Calculated properties

| Formula | Space group | Case | Method | Remark | Result | observed |
|---|---|---|---|---|---|---|
| Ti2VPd | P42/mmc | - | r2SCAN+SOC | - | formation energy -0.3 eV/atom | - |
| InSn | P4/mmm | - | SevenNet-0 (machine-learned potential) | without LO-TO splitting | highest zone-center phonon 48 cm-1 | - |
| Mg3ZnSi2O8 | Cm, #8 | +3% uniaxial deformation along [001], cell otherwise fixed | DFT-PBEsol | - | calculated band gap 3.3 eV | - |
| AgHg2AlS4 | I-42m | - | PET-MAD-S 1.6 (machine-learned potential) | - | lowest optical phonon at the zone centre (negative if imaginary) 24.55 cm⁻¹; mean lattice thermal conductivity at 300 K 0.449 W/(m K); lattice thermal conductivity across the c axis at 300 K 0.465 W/(m K); lattice thermal conductivity along the c axis at 300 K 0.416 W/(m K); mean lattice thermal conductivity at 300 K with a single isotope of each element 0.450 W/(m K) | - |
| InGe2Te3 | P-3m1, #164 | in the unit cell of InSn2Te3 | DFT (r2SCAN) | - | resistivity times mean free path, ρλ (along c) 20.70 10⁻¹⁶ Ω m² | - |
| CaScPt2Ga2 | P-3m1, #164 | - | PET-MAD-S 1.6 (machine-learned potential) | - | formation energy -1.0 eV/atom | - |
| Ti3Cu | Fm-3m, #225 | in the unit cell of Ti3Ir | PBEsol+DMFT | - | largest lasting moment of a d shell in the paramagnet 0.757 μB; largest instantaneous moment of a d shell 1.827 μB; mass enhancement of the quasiparticles 1.471 | - |
| ZrTiSe5S | Pm, #6 | - | r2SCAN+D3(BJ) | - | highest zone-centre vibration of the computed cell 444.2 cm⁻¹; energy of mixing from ZrTiS6 and ZrTiSe6 in the Pm structure 10.38 meV/atom | - |
| B20 manganese monosilicide | - | - | v2-sregTM | - | magnetic moment 0.5 μB/atom | saturation moment per atom 0.2 μB (below Curie temperature) |
| MgHg2Zn5Se8 | P3m1, #156 | - | TASK | - | electron effective mass 0.16 m_e | - |
| K2AgOBr | P4/mmm, #123 | - | hybrid DFT (HSE06) | - | calculated smallest direct gap 3.924 eV | - |
| Ba4SiGeO8 | Pmn21, #31 | - | DFT (r2SCAN) | doubtful | hole mass (harmonic mean over directions) 3.905 m_e | - |